{"formula": "amorphous SiO₂ with 4.1 OH/nm²", "case": "band of the twist of CH2 bonded to C and N (mixed with the wag of CH2 bonded to C and N; one mode per cell) at the reacting site after the step O-H* + (O)2Hf(NEtMe)2* → (O)3Hf(NEtMe)* + HNEtMe (earlier: Hf(NEtMe)4 binds at O-H and loses NEtMe as HNEtMe, then the grafted group loses NEtMe as HNEtMe to another O-H), 1.5 nm² cell", "xc": "DFT (PBEsol)", "remark": "such values missed their lab check in r2SCAN+rVV10; one small patch, and a learned potential made the glass; the product may have lower forms", "harmonic frequency ω [cm^-1]": 1283}
{"formula": "bare (001) surface of C54-TiSi₂", "case": "F atom (bonded to C, and to Ti of the surface) of intact adsorbed CH3F, coverage 0.64 per nm²", "xc": "r²SCAN ΔSCF on r²SCAN+rVV10 geometries", "remark": "its lab check passed, but had no case like this; the thin slab distorts; the surface is metastable, as it has a lower form", "F 1s binding energy (referenced to the Fermi level, calibrated to one measured line) [eV]": 687.83}
{"formula": "superlattice of alternating (110) layers of perovskite BaTiO₃ and BaSnO₃", "case": "3 and 1 cation planes in turn, stress-free, space group Pmm2, pseudocubic axes a ≤ b, single domain at 0 K and fixed strain", "xc": "DFT (PBEsol)", "remark": "the same calculation in r2SCAN+rVV10 missed its lab check; the cell is polar, so this may be a frozen ferroelectric's response", "cross-plane relative permittivity ε_r between applied fields of ±1 MV/cm": 70.8, "induced polarization P_ind (1 MV/cm, E ⊥ layers) [μC/cm²]": 6.18, "energy-storage density W at E = 1 MV/cm (E ⊥ layers) [J/cm³]": 3.04}
{"formula": "reaction Al(CH2CHCH2)(N(CH3)2)* → Al(N(CH3)2)* + CH2CHCH2* on Al-terminated NiAl(100)", "xc": "rev-vdW-DF2", "aluminum-carbon distance in the activated complex (bond being broken) [Å]": 2.67, "transition-state imaginary-mode wavenumber with immobile slab atoms, sign dropped [cm^-1]": 234, "ΔE_ZPE‡ for the forward reaction [eV]": -0.05}
{"formula": "ferroelectric orthorhombic hafnia", "case": "titanium-hydrogen pair (Ti_Hf–Hᵢ), charge 0, C1 symmetry, local vibrational mode: the 3rd highest of 3, a bend or wag of H across its bond to O", "xc": "PBEsol at r²SCAN's lattice", "remark": "may lie within the host's longitudinal optical band", "harmonic frequency ω [cm^-1]": 758}
{"formula": "bare Ru(0001)", "case": "band of the rock of CH3 bonded to N (mixed with the antisymmetric N-C stretch of CH3 bonded to N; the 3rd highest in wavenumber of 4 such; one mode per cell) at the reacting site after the step Hf(NMe2)4 → Hf(NMe2)3* + NMe2*, 1.0 nm² cell", "xc": "r²SCAN+rVV10", "remark": "such values missed their lab check in r2SCAN+rVV10; the product may have lower forms", "harmonic frequency ω [cm^-1]": 1035, "harmonic wavenumber with deuterium substituted for hydrogen [cm^-1]": 806}
{"formula": "Ru/o-ZrO₂/Ru stack in short circuit ((111)-oriented Pca2_1 film, (0001)-oriented metal)", "case": "6 cation planes thick, hcp Ru strained to fit the film, abrupt single-domain model, polarization counted from cubic fluorite, with 1 O removed for each outermost cation at its top interface, polarized away from the top interface", "xc": "LDA on r²SCAN+rVV10 geometries", "remark": "not checked against measurements; includes any change in the interface's reconstruction", "relative formation energy ΔE_f (stoichiometric interface as zero, O₂ reservoir at 0 K, uncorrected) [eV per O removed]": 4.27}
{"formula": "alpha-aluminum oxide", "case": "hafnium-hydrogen pair (Hf_Al–Hᵢ), charge -1, spin 1/2, about C1 symmetry, nucleus: O with 3 Al at 1.81 to 1.91 Å and 1 Hf at 2.09 Å, 2.09 Å from the atom with the most spin", "xc": "PBEsol on HSE06 geometries", "remark": "the sign means little, as η is near 1", "¹⁷O quadrupole coupling constant [MHz]": 2.45}